Simulation summary

Q: What does GGA-PBEsol give for the band of the Si-O stretch of OH bonded to Si (mixed with the bend of OH bonded to Si; motion of the slab's own bonds; the lower in wavenumber of 2 such; 2 modes per cell) at the reacting site after the step Hf-O-H* + HfCl4 → Hf-O-HfCl3* + HCl (earlier: HfCl4 binds at O-H and loses Cl as HCl, then H2O replaces the grafted group's Cl with OH, releasing HCl (three times)) on α-cristobalite SiO<sub>2</sub>(101) slab bearing 4.9 single silanols (≡Si-OH) per square nanometer of surface (1.6 nm² cell) (remark: not checked against measurements; the product may have lower forms; rough, from few k-points)?
A: The infrared intensity (per cell, summed over both in-plane directions) is 250 km/mol.

Q: What does r2SCAN+rVV10 give for the band of the bend of GeH bonded to three Si (2 modes per cell) at the reacting site after the step GeH4(g) → GeH3* + H* (at neighbouring atoms of two dimers in one row (bare Ge and bare Ge)) on (2×1) reconstruction of clean Si(001) (2.4 nm² cell) (remark: not checked against measurements; the product may have lower forms)?
A: The infrared intensity (per cell, field normal to the surface) is 0.1 km/mol.

Q: What does r2SCAN+rVV10 give for the band of the antisymmetric N-H stretch of weakly hydrogen-bonded NH2 bonded to Hf and Si (one mode per cell) at the reacting site after the step N-H* + HfBr4 → N-HfBr3* + HBr on (0001) face of beta-Si<sub>3</sub>N<sub>4</sub> carrying 6.0 NH<sub>2</sub> sites and 6.0 NH sites per nm² (1.5 nm² cell) (remark: not checked against measurements; the product may have lower forms)?
A: The infrared intensity (per cell, field normal to the surface) is 20 km/mol.

Task: estimate the r2SCAN+rVV10 result for the band of the antisymmetric Ru-O stretch of O bonded to C and three Ru (mixed with the skeletal bend at Ru bonded to O and 9 Ru; 2 modes per cell) at the reacting site before the step OMe* → H2C=O* + H* (earlier: OMe is adsorbed alone) on pristine Ru(0001) (1.0 nm² cell) (remark: not checked against measurements).
Answer: infrared intensity (per cell, field normal to the surface) 0.0 km/mol